First-principles data

Crystal; Symmetry; System; Theory; Remark; Result
α-quartz SiO2; P3221; S on O's site next to Zr on Si's site, net spin 1 μB at charge -1 and 0 μB at charge -2; HSE06; "it has rearranged away from the named sites; a lower electronic state was found; such energies were too low in their lab check"; "vertical photoionization energy (electron release from charge -2) 2.90 eV; vertical emission energy if radiative (hole capture at charge -2) 4.92 eV"
ordered Hf₀.₅Zr₀.₅O₂; Pc, No. 7; La substitutional on Zr (LaZr), spin-polarized, total moment 3 μB at charge state +2 and 2 μB at charge state +1; r2SCAN; "the same atoms are lower as another defect; the spin is unsure; one charge would lose its carrier to a band; the host also self-traps holes; such energies were too low in their lab check"; vertical photoionization energy (hole release from charge +2) 0.72 eV
monoclinic zirconium(IV) oxide; -; Sr substitutional on Zr (SrZr), spin-polarized, total moment 1 μB at charge state -1 and 0 μB at charge state -2; DD-r2SCAN; "one charge is never the lowest (negative U); the host also self-traps holes; such values missed their lab check"; vertical photoionization energy (hole release from charge -1) 3.16 eV
anatase TiO2; I41/amd; Sn on Ti's site, net spin 1 μB at charge +1 and 0 μB at charge 0; HSE06; "the host also self-traps holes; such energies were too low in their lab check"; vertical photoionization energy (hole release from charge +1) 1.95 eV